Calculated properties

[PET-MAD-S 1.6 (machine-learned potential)] Sc2AuIn [P4/mmm]: mean atomic volume = 20.9 Å^3/atom
[HSE] BaPbO2 [P4/mmm], on the lattice of BaCaO2: bulk modulus K = 119 GPa